crystal & symmetry & system & functional & DOS near EF (about ±0.4 eV) [states/eV per atom] \\
\hline
Ni2InBi & P-6m2, no. 187 & Ge substituting for Bi (site 1 of 2), 1 in 9 & HSE06 hybrid DFT & 0.402 \\